Simulation summary

* GaN, phosphorus on the nitrogen site complexed with a nitrogen-site vacancy, charge 0, spin 1/2, about Cs symmetry, nucleus: Ga with 4 N at 1.93 to 1.94 Å, 6.19 Å from the atom with the most spin: DD-PBE0 on HSE06 geometries (remark: the isotropic part lacks core polarization) ⁶⁹Ga isotropic hyperfine coupling 60.1 MHz, ⁶⁹Ga anisotropic hyperfine parameter b (A∥ = a + 2b) 4.92 MHz
* monoclinic Ga2O3, nitrogen on the oxygen site complexed with hydrogen at an interstitial site, charge +1, spin 1/2, on the O site with 3 Ga at a mean 1.87 Å, about C1 symmetry, nucleus: Ga with 4 O at 1.81 to 1.88 Å, 3.4 Å from the atom with the most spin: PBEsol on HSE06 geometries (remark: this charge is never the stable one; the isotropic part lacks core polarization) ⁶⁹Ga isotropic hyperfine coupling -9.66 MHz, ⁶⁹Ga anisotropic hyperfine parameter b (A∥ = a + 2b) 0.46 MHz
* InGaZnO4 (space group No. 10), silver on the gallium site, Ga and Zn ordered in rows, charge +1, spin 1/2, about Cs symmetry, nucleus: Ga with 5 O at 1.89 to 2.14 Å, 2.14 Å from the atom with the most spin: PBEsol on HSE06 geometries (remark: the isotropic part lacks core polarization) ⁶⁹Ga isotropic hyperfine coupling -36.3 MHz, ⁶⁹Ga anisotropic hyperfine parameter b (A∥ = a + 2b) -0.39 MHz
* GaAs, arsenic-site vacancy complexed with hydrogen at an interstitial site, charge +1, spin 1/2, about Cs symmetry, nucleus: Ga with 1 H at 1.60 Å and 3 As at 2.45 to 2.46 Å, 3.94 Å from the atom with the most spin: PBEsol on HSE06 geometries (remark: this charge is never the stable one; the isotropic part lacks core polarization) ⁶⁹Ga isotropic hyperfine coupling 421 MHz, ⁶⁹Ga anisotropic hyperfine parameter b (A∥ = a + 2b) 10.9 MHz